Simulation summary

formula	space group	case	experimental value	method	remark	static dielectric constant
Cl4 H2 K1 Tl1	I422	-	-	DFT (r2SCAN)	-	15.3
Sr3SSe2	P-3m1	-	-	r2SCAN+D3(BJ)	-	10.2
Ca1 O1	P6₃/mmc	(0001)-plane biaxial strain: +1.5%	unstrained Ca1 O1 (NaCl type, Fm-3m): static permittivity = 11.8	r2SCAN+D4	-	13.4
Cs2 Li2 S1 Se1	P4mm	-	-	DFT (PBEsol)	-	9.4
K1 Li2 P1 S4	I4̄2m	cell parameters taken from KLi₂AsS₄	-	DFT (PBEsol)	-	7.8
In2 N3 Sc1	P3m1	-	-	DFT (PBEsol)	doubtful	13.7
Mg4 S1 Te3	Cm	(001)-plane biaxial strain: -1%	-	DFT (PBEsol)	-	7.9
Hf1 O4 Sn1	Cmmm	-	-	r2SCAN+D3(BJ)-ATM	-	16.3
Ba4Nb2O9	P63/m	-	-	r2SCAN+D3(BJ)	-	17.6
As1 Cl3 F1 Rb1	P1	(001)-plane biaxial strain: -3%	-	DFT (PBEsol)	-	8.4
Fr6 S1 Se1 Te2	P3	-	-	DFT (r2SCAN)	-	7.9
Al1 O3 Y1	P2₁/m	-	Al1 O3 Y1 (orthorhombic, Pnma): static permittivity = 16 (at 1 MHz)	DFT (LDA)	-	8.8
Al1 Be2 Cu1 Te4	I4̄2m	-	-	DFT (PBEsol)	-	10.1
Al1 N2 Sc1	I4₁/amd	(110)-plane biaxial strain: -1.5%	-	DFT (PBEsol)	doubtful	69.4
Al1 Ba2 Nb1 O6	Fm3̄m	-	-	r2SCAN+D3(BJ)-ATM	-	26.5
Au2 Cs2 Mg2 S1 Se3	Cm	-	-	DFT (PBEsol)	-	10.3
Ca4S3Se	P4/mmm	at 0.5 GPa	-	DFT (r2SCAN)	-	10.9
Mg3 S3 Se1 Zn1	R3m	under biaxial strain of +1.5% in the (112̄0) plane, other dimensions fixed	-	DFT (r2SCAN)	-	7.4
Li7TaO6	R3	-2.25% biaxial strain in the (11-20) plane	-	DFT (PBEsol)	-	12.1
Bi1 Br1 Ca1 S2	C2/m	-	-	DFT (PBEsol)	-	20.9
Ga2 S1 Si1	I4̄2d	uniaxial strain ∥ [100]: +2%	-	DFT (r2SCAN)	-	14.1
Ag1 Cl6 Ir1 Rb2	P3̄m1	-	-	DFT (PBEsol)	-	6.9
Mg4 Se5 Zn1	R3m	at p = 3 GPa	-	DFT (PBEsol)	-	7.5
F6 In1 Na1 Rb2	I4/m	-	-	DFT (PBEsol)	-	9.1